| Crystal | Case | Method | Remark | Surface energy [J/m2] |
|---|---|---|---|---|
| rock salt ZnO (001) | 12.8 Å thick layer | PBE+D3(BJ) | doubtful: it includes the strain energy of another functional's geometry | 0.9 |